Simulation summary

Cl1 In2 P1 (R-3m, no. 166) by AM05 -> density of states within about 0.2 eV of the Fermi level 0.375 states/eV per atom
VW3CN3 (P3m1), +1.5% shear strain between [11-20] and [1-100] by DFT-PBEsol -> density of states within about 0.2 eV of the Fermi level 0.433 states/eV per atom, energy relative to the unstrained cell 1.738 meV/atom, shear stress 3.728 GPa
Ru3Ni2 intermetallic (Immm, no. 71) by WC -> density of states within about 0.2 eV of the Fermi level 1.403 states/eV per atom
B1 C1 Fe1 (P6_3mc, no. 186) by LAK -> density of states within about 0.2 eV of the Fermi level 0.119 states/eV per atom, spin polarisation near the Fermi level -84.50 %, largest spin moment on one atom 3.014 μB
L11 PtCu (R-3m), +2% uniaxial strain along [0001] by DFT-PBEsol -> density of states within about 0.2 eV of the Fermi level 0.410 states/eV per atom, mean Fermi velocity 7.732 10⁵ m/s, energy relative to the unstrained cell 4.866 meV/atom, uniaxial stress, positive in tension 5.887 GPa
WCu intermetallic (P4/nmm, no. 129) by DFT-PBEsol -> density of states within about 0.2 eV of the Fermi level 0.534 states/eV per atom, mean Fermi velocity 3.972 10⁵ m/s, energy relative to the CuPt type structure -74.22 meV/atom
α-LiBi by PBE+D3 -> density of states within about 0.2 eV of the Fermi level 0.321 states/eV per atom, mean Fermi velocity 13.22 10⁵ m/s
C2 Si1 Ta1 (P6_3mc, no. 186) by DFT-PBE -> density of states within about 0.2 eV of the Fermi level 0.357 states/eV per atom
zirconium titanium silicide ZrTiSi2 (Pmc2_1, no. 26), +2% strain along [001], no Poisson relaxation by DFT-PBE -> density of states within about 0.2 eV of the Fermi level 0.322 states/eV per atom
rock-salt TiN (Fm-3m) by DFT-PBEsol -> density of states within about 0.2 eV of the Fermi level 0.398 states/eV per atom, mean Fermi velocity 7.440 10⁵ m/s, shear modulus (Hill average) 198.2 GPa, Young's modulus (Hill average) 487.0 GPa, elastic constant C11 635.1 GPa, elastic constant C12 130.9 GPa; vs experiment: shear modulus = 173 GPa (Brillouin scattering), Young's modulus = 440 GPa, C11 = 625 GPa (cubic), C12 = 171 GPa (cubic)
niobium vanadium oxide NbVO4 (Cmmm, no. 65) by revTPSS -> density of states within about 0.2 eV of the Fermi level 0.515 states/eV per atom, spin polarisation near the Fermi level 93.04 %, largest spin moment on one atom 1.719 μB
barium bismuth niobium oxide Ba2BiNbO6 (P4/mmm, no. 123) by WC -> density of states within about 0.2 eV of the Fermi level 0.117 states/eV per atom
AgCu2In intermetallic (Pm, no. 6) by DFT-PBE -> density of states within about 0.2 eV of the Fermi level 0.334 states/eV per atom
RuOCl2, sheet, -1% biaxial strain in its plane by DFT-PBE -> density of states within about 0.2 eV of the Fermi level 0.241 states/eV per atom, energy relative to the unstrained cell 3.674 meV/atom, mean in-plane stress, positive in tension -1.700 N/m
lanthanum germanide La2Ge (P6_3/mmc, no. 194) by DFT (LDA) -> density of states within about 0.2 eV of the Fermi level 1.371 states/eV per atom
CuSn4 intermetallic (I4/mmm, no. 139), fixed CuIn4 cell by PW91 -> density of states within about 0.2 eV of the Fermi level 0.518 states/eV per atom
WMo3 intermetallic (P2/m, no. 10) by PBE+SOC -> density of states within about 0.2 eV of the Fermi level 0.568 states/eV per atom, mean Fermi velocity 7.085 10⁵ m/s
CrMnTe2 (P4/mmm) by DFT-r2SCAN -> density of states within about 0.2 eV of the Fermi level 0.280 states/eV per atom, mean Fermi velocity 6.495 10⁵ m/s, spin polarisation near the Fermi level 92.16 %, largest spin moment on one atom 4.460 μB
rock-salt HfC, (001) plane strained biaxially by -2.4%, remaining dimensions unchanged by DFT (LDA) -> density of states within about 0.2 eV of the Fermi level 0.145 states/eV per atom
MoCu intermetallic (P4/mmm, no. 123) by DFT-PBE -> density of states within about 0.2 eV of the Fermi level 0.681 states/eV per atom, mean Fermi velocity 5.735 10⁵ m/s
Rb (Im-3m, no. 229) by DFT-PBEsol -> density of states within about 0.2 eV of the Fermi level 0.887 states/eV per atom, mean Fermi velocity 7.352 10⁵ m/s, shear modulus (Hill average) 0.94 GPa, Young's modulus (Hill average) 2.54 GPa, elastic constant C11 3.34 GPa, elastic constant C12 2.81 GPa; vs experiment: shear modulus = 0.91 GPa (bcc, 298 K), Young's modulus = 2.35 GPa (bcc, 298 K), C11 = 2.96 GPa (cubic, single crystal, 170 K), C12 = 2.5 GPa (cubic, single crystal, 170 K)
Ti (Fm-3m, no. 225) by DFT-r2SCAN -> density of states within about 0.2 eV of the Fermi level 1.558 states/eV per atom, mean Fermi velocity 3.496 10⁵ m/s
WC-type NbN (P-6m2, no. 187), +2.25% equibiaxial strain in (0001) by DFT (LDA) -> density of states within about 0.2 eV of the Fermi level 0.142 states/eV per atom, energy relative to the unstrained cell 25.75 meV/atom, mean in-plane stress, positive in tension 16.40 GPa
Ag2CuSn intermetallic (Pmn2_1, no. 31), -1.2% equibiaxial strain in (001) by DFT-PBEsol -> density of states within about 0.2 eV of the Fermi level 0.256 states/eV per atom, energy relative to the unstrained cell 2.367 meV/atom, mean in-plane stress, positive in tension -1.549 GPa
dhcp Al, (0001) plane strained biaxially by +3%, remaining dimensions unchanged by DFT-PBEsol -> density of states within about 0.2 eV of the Fermi level 0.434 states/eV per atom, mean Fermi velocity 12.78 10⁵ m/s, energy relative to the unstrained cell 16.76 meV/atom, mean in-plane stress, positive in tension 4.915 GPa
Rh2VSn (Fm-3m) by DFT-PBEsol -> density of states within about 0.2 eV of the Fermi level 1.490 states/eV per atom, mean Fermi velocity 1.765 10⁵ m/s, spin polarisation near the Fermi level 53.37 %, largest spin moment on one atom 1.522 μB
LiPt2Sn intermetallic (P6_3/mmc, no. 194), (0001) plane strained biaxially by +1.5%, remaining dimensions unchanged by SCAN (remark: doubtful) -> density of states within about 0.2 eV of the Fermi level 0.382 states/eV per atom
Nb4CrN5 (I4/mmm) by optB86b-vdW (remark: not the ground state) -> density of states within about 0.2 eV of the Fermi level 0.455 states/eV per atom, spin polarisation near the Fermi level 6.99 %, largest spin moment on one atom 2.574 μB
B2 NdCd, -1% equibiaxial strain in (110) by DFT-PBEsol -> density of states within about 0.2 eV of the Fermi level 4.185 states/eV per atom, mean Fermi velocity 0.934 10⁵ m/s, spin polarisation near the Fermi level 86.56 %, largest spin moment on one atom 3.248 μB, energy relative to the unstrained cell 1.850 meV/atom, mean in-plane stress, positive in tension -0.976 GPa
NbRu intermetallic (P4/mmm, no. 123), under uniaxial strain of +1% in the [110] direction by WC -> density of states within about 0.2 eV of the Fermi level 1.161 states/eV per atom, mean Fermi velocity 4.639 10⁵ m/s
Zr2NbCN2 (P-3m1) by revTPSS -> density of states within about 0.2 eV of the Fermi level 0.322 states/eV per atom
NiAs-type CrTe (P6_3/mmc, no. 194), +2% equibiaxial strain in (0001) by DFT-PBEsol (remark: not the ground state) -> density of states within about 0.2 eV of the Fermi level 1.181 states/eV per atom, mean Fermi velocity 3.112 10⁵ m/s, largest spin moment on one atom 3.671 μB; vs experiment: unstrained CrTe (NiAs type, P63/mmc): ordered moment = 2.45 μB (for Cr)